DFT results

r²SCAN predicts that HfTi6Mn2 in C2/m has a mean net atomic charge of Hf from Bader analysis of 0.58 e, a mean net atomic charge of Ti from Bader analysis of 0.56 e and a mean net atomic charge of Mn from Bader analysis of -1.96 e.